Calculated properties

Task: estimate the revPBE result for a neutral Se monovacancy (VSe) in a sheet of Ge2SSe (pure-element reservoirs, 32-atom supercell) (remark: doubtful: it includes the strain energy of another functional's geometry).
Answer: E_form 1.41 eV

Task: estimate the PET-OMat-S (machine-learned potential) result for a neutral Ga interstitial in zinc-blende GaP [F-43m] (32-atom cell, Ga-rich).
Answer: E_form 3.30 eV

Task: estimate the GGA-PBE result for a neutral Hg monovacancy (VHg) in MgHgZn2S4 [P3m1] (pure-element reservoirs, 32-atom supercell).
Answer: E_form 2.33 eV

Task: estimate the GGA-PBEsol result for a neutral O monovacancy (VO) (6-fold site) in LaYAl2O6 [R32] (pure-element reservoirs, 40-atom supercell) (remark: doubtful: it includes the strain energy of another functional's geometry).
Answer: E_form 6.35 eV